First-principles data

Task: estimate the GGA-PBEsol result for a 4-atom Bi cluster on bare RuAl(110) (lowest flat-lying form).
Answer: d$_{min}$(Bi-Bi) in the cluster 3.34 Å, d$_{min}$(Ru_surf) 2.70 Å, total Bader charge of the cluster 0.26 e, sum of the Hirshfeld spin moments of the cluster atoms 0.0 Bohr magnetons and cluster/support interaction energy with the isolated cluster kept at its adsorbed geometry (positive for attraction) 11.29 eV

Task: estimate the LAK on r2SCAN geometries result for GaN:Bi (P63mc, [Bi] = 2.7×10²¹ cm⁻³, 6.25% of N sites) (neutral dopants in a periodic supercell, undoped r2SCAN lattice parameters, without SOC) (remark: not checked against measurements; the doped cell is a semimetal).
Answer: calculated mean energy of the Bi p in-gap level relative to the valence band maximum 0.90 eV, calculated low-energy edge of the Bi p gap level, E − E$_V$ 0.02 eV, calculated E$_{top}$ − E$_{VBM}$ of the Bi p level in the gap 1.48 eV, Bi p gap-state occupancy 100 % and fraction of the Bi p level in the band gap residing on Bi 35 %

Q: What does r²SCAN give for W_i in amorphous Si$_3$N$_4$ (q = +1, average of the lowest-energy sites of the cells) (remark: this method missed its lab check; a learned potential made the glass; the guest binds to a flaw of the glass in some cells)?
A: The NN distance around W is 2.00 Å.

Task: estimate the r2SCAN+rVV10//rev-vdW-DF2 result for Ir(100): cyclo[C(CH$_3$)CCCHCH(O)]* → cyclo[C(CH$_2$)CCCHCH(O)]* + H* (remark: not checked against measurements).
Answer: reaction energy for separately adsorbed reactants and products -0.13 eV

Q: What does HISS give for extra O atom at an interstitial site near the amorphous Al$_2$O$_3$/amorphous InGa$_3$Zn$_2$O$_8$ interface (d = 3.6 Å from interface 1 into a-Al$_2$O$_3$, first shell: 1 Al / 1 O (charge +1), 4 Al (charge -2)) (remark: one site in one model; the same calculation in HSE06 missed its lab check)?
A: The U_eff (q = 0) is 1.34 eV and the U_eff (q = -1) is -0.26 eV.

Q: What does rev-vdW-DF2 give for the reaction SiH$_3$CH$_3$* → CH$_3$* + SiH$_3$* on Si-terminated tetragonal WSi$_2$(112) precovered with 16.9 F per nm² (surface cell area 1.24 nm²) (remark: this method missed its lab check on clean surfaces' barriers; the layer has a lower arrangement that the search missed; the barrier may be too high, as the path starts above the reactants' lowest state; the surface itself rearranges; counts from the reactant's rearranged layer; the top may be too high, as its layer is in a higher form than the reactant's; may include a further rebuilding of the surface; only an estimate, as no saddle converged)?
A: The transition-state energy referenced to the vapor-phase reactant is 5.45 eV.

Q: What does HSE give for Ag at an interstitial site in luzonite-type Ga$_3$AlAs$_4$ (ordered structure, atoms exchanged with the bulk elements) (remark: a lower state may be missing; the guest may have taken a host atom's site; not checked against measurements)?
A: The E$_f$(q = -1, E$_F$ = E$_{VBM}$) is 4.22 eV.

Q: What does RPBE give for Al substituting for Mo at the coincidence interface of tetragonal MoSi2(110) with Ru(0001) (one solute atom per 1.24 nm², matched at 7:19 surface cells, rotated by 4.2°, Ru strained by 1.6% and 1.3%) (remark: the same calculation in r2SCAN missed its lab check; an idealized interface, with no sites tried inside the Ru; a lower structure may exist; a lower, rearranged form isn't counted; the conductor would break within itself first)?
A: The solute-induced change in the work of separation per solute atom in the Rice-Wang model, solute on the MoSi$_2$ side after fracture (negative = embrittling) is -0.81 eV.

Q: What does r2SCAN on r2SCAN+rVV10 geometries give for a surface O atom (bonded to H, and to Al of the adsorbate; accepting an H bond from O; 1.0 Å above the adsorbate-free surface's top heavy atom) beside reacted AlMe2(OiPr) (turned into C5H14AlO2 (with OH from the slab, on Si)) on Si$_{0.5}$Ge$_{0.5}$(100) with OH and H coadsorbed at the Si and Ge sites, respectively, of every dimer, on alternate sides of the row (coverage = 0.82/nm2) (remark: one random arrangement of the alloy; other products may be lower)?
A: The Bader effective charge of oxygen in the ground state is -1.44 e and the q$_{Bader}$(O) with the core hole (hole charge included) is -0.90 e.

Task: estimate the HSE result for a defect pair of a missing O atom and a Ga dopant on an Al site in theta-aluminum(III) oxide (charge -1, spin 1/2, on the Al site with 4 O at a mean 1.77 Å and the O site with 3 Al at a mean 1.79 Å, about C1 symmetry, nucleus: Ga with 3 O at 1.91 to 1.99 Å and 1 Al at 2.42 Å, part of the defect, 3.11 Å from the atom with the most spin) (remark: the isotropic part lacks core polarization).
Answer: principal value of A(⁶⁹Ga) closest to zero 1897 MHz, ⁶⁹Ga A-tensor eigenvalue of intermediate magnitude 1924 MHz and largest-magnitude principal value of the ⁶⁹Ga hyperfine tensor 2032 MHz

Task: estimate the CCSD(T)//ωB97X-D3(BJ) result for the gas-phase dissociative ionization e⁻ + Ge(OH)(OtBu) → Ge(OtBu) + OH⁺ + 2 e⁻ (remark: not checked against measurements).
Answer: thermodynamic threshold (T = 0 K) 17.48 eV

Q: What does LAK on r2SCAN geometries give for an O atom (bonded to 1 In and 2 Ga at 1.87 to 2.16 Å) in amorphous In-Ga-O with In:Ga = 1:1 (melt-quench model no. 5, without defects) (remark: such values missed their lab check; a learned potential made the glass)?
A: The ¹⁷O C_Q is 5.33 MHz.